Computed values

r2SCAN predicts that Tc₂VTi in Fm-3m, #225 has a volume per atom of 14.1 A^3/atom.
r2SCAN gives FeMnNb₂ in Fm-3m, #225 a rigidity modulus of 76.7 GPa, a Young's modulus E of 205 GPa, a negative ratio of transverse to axial strain of 0.34, a density of 8.57 g/cc, a bulk modulus of 209 GPa and an AU of 0.14.
r2SCAN predicts that Hf₂Sc₃Sb₃ in P6₃/mcm, #193 has an incompressibility of 96 GPa.
r2SCAN predicts that AlNb₂Sb₃ in P-4m2, #115 has a heat of formation of -0.34 eV per atom.
r2SCAN predicts that Au₃CuPd₂ in Cmmm, #65 has a bare plasma frequency ωpl of 6.05 eV, a r.m.s. Fermi speed of 7.50 ×10⁵ m/s, a bulk resistivity × electron mean free path of 11.0 ×10⁻¹⁶ Ω m², a smallest principal plasma frequency of 5.48 eV, a Drude plasma energy (maximum over directions) of 6.41 eV and a ρ × λ (best axis) of 10.0 ×10⁻¹⁶ Ω m².
r2SCAN gives AlEr in Pbcm, #57 an Er 5d electron count per atom (filled states) of 2.1, a mean energy of the filled erbium 5d states measured from the Fermi level of -1.73 eV, an Al 3p electron count per atom (filled states) of 2.3 and a mean energy of the filled aluminum 3p states measured from the Fermi level of -2.43 eV.
r2SCAN+rVV10 predicts that AuBaGeTe₃ in P2₁/m, #11 has a magnitude of the Ge quadrupole coupling constant of 19.6 MHz and a frequency of the uppermost Ge NQR line of 3.25 MHz.
r2SCAN+rVV10 predicts that Ba5Sb3O in I4/mcm has an energy above the convex hull of 15 meV/atom, a cohesive energy per atom of 4.15 eV per atom, a density of 5.35 g/cc and a formation energy per atom including spin-orbit coupling of -1.673 eV per atom.
r2SCAN+rVV10 predicts that C₇H₁₀NO₅P in P-1, #2 has an electron effective mass m* of 3.50 m_e.
r2SCAN gives G-phase Al₁₆Co₇Ti₆ a Vzz at the Ti nucleus of 4.16 ×10²¹ V/m², a η of the EFG at Ti of 0.00, a magnitude of the Ti quadrupole coupling constant of 24.8 MHz and a frequency of the uppermost Ti NQR line of 5.32 MHz.
r2SCAN+rVV10 predicts that FeCoCs₂Se₄ in Fddd, #70 has a net spin moment of 0.00 μB/atom.
r2SCAN+rVV10 predicts that PtLiKBr₆ in P312, #149 has a heat of formation of -1.00 eV per atom.
r2SCAN predicts that gallium phosphate in P2₁, #4 has a heat of formation of -2.29 eV per atom. As measured, GaPO4 (trigonal, P3121) has a formation enthalpy of -1413 kJ/mol.
r2SCAN predicts that Sc₃As₂ in P4/m, #83 has a product of resistivity and electron mean free path along the least favourable axis of 55.6 ×10⁻¹⁶ Ω m² and a current spin polarisation P of -18 %.
r2SCAN+rVV10 gives CdK₂I₂F₂ in I4/mmm, #139 an electron effective mass m* of 0.45 m_e.
HSE06 predicts that BiLaRb₂Se₄ in P2/m, #10 has a theoretical energy gap of 2.37 eV.
HSE06 gives NiMgNaIO₆ in P312, #149 a theoretical energy gap of 3.80 eV.
r2SCAN+U predicts that RbCa2NpBr8 in P2/m has a closest Ca–Br contact distance of 2.87 Å, a closest Np–Br contact distance of 2.89 Å and a closest Rb–Br contact distance of 3.26 Å.
r2SCAN gives PbTl₃Rb₃O₈ in R-3m, #166 a conduction-band density-of-states effective mass of 0.35 m_e, a NC (300 K) of 5.2e+18 cm^-3, an E_CB2 − E_CB1 of 2.30 eV, a mh* of 2.9 m_e, a valence-band density-of-states effective mass of 4.7 m_e and a VB effective density of states at 300 K of 2.6e+20 cm^-3.
r2SCAN predicts that Pb2GdAl3O8 in Pn-3m has a conduction-band density-of-states effective mass of 1.3 m_e, a NC (300 K) of 3.7e+19 cm^-3, an energy separation to the next conduction band of the same spin of 0.00 eV, a separation between Ec↑ and Ec↓ of 0.03 eV, a mh* of 2.9 m_e and a valence-band density-of-states effective mass of 4.1 m_e.
r2SCAN+rVV10 gives C₃₃H₃₃Fe₃MoO₃P₃ in R3, #146 a Mo 4d electron count per atom (filled states) of 5.6, a Mo 4d-band center vs. VBM (occupied states) of -1.89 eV, a Fe 3d electron count per atom (filled states) of 6.7, a Fe 3d-band center vs. VBM (occupied states) of -0.57 eV, a H 1s electron count per atom (filled states) of 0.7 and a H 1s-band center vs. VBM (occupied states) of -6.71 eV.
r2SCAN+rVV10 predicts that C10H14CdN4O4 in P-1 has a heat of formation of -0.34 eV per atom.
r2SCAN+U gives VNbTaO₆ in P-31c, #163 an electron effective mass m* of 1.60 m_e.
r2SCAN+rVV10 predicts that Mo₂WTe₂Se₄ in P3m1, #156 has a Vzz at the W nucleus of -19.5 ×10²¹ V/m² and a η of the EFG at W of 0.00.